PBEsol+U gives Gd3Pt2AuIn3 (space group P-62m) a net magnetization of 2.41 μB/atom.

DFT (LDA) predicts that YWAs3 (space group P21/m) (remark: doubtful: it includes the strain energy of another functional's geometry) has an E_form of -0.10 eV per atom.